Simulation summary

Sr3CrFeO6 (R-3c) | PBE+U | unit cell dimension a: 9.780 Å | unit-cell edge length c: 10.91 Å
WNbSe2Te2 (No. 156) | rev-vdW-DF2 | V/N: 23.8 A^3/atom